DFT results

Formula, Space group, System, Method, Magnetic moment [μB per atom]
Cr3CoS4Br4, -, "sheet, +2.4% uniaxial strain along a shortest lattice vector", PBEsol, 0.8
MgFeO2, R-3m, +1.6% biaxial strain in the (0001) plane, r²SCAN, 1.0
La2CoSnO6, Fm-3m, at 2.5 GPa, PBE, 0.0
ReMoS2Se2, P-6m2, -, LDA, 0.0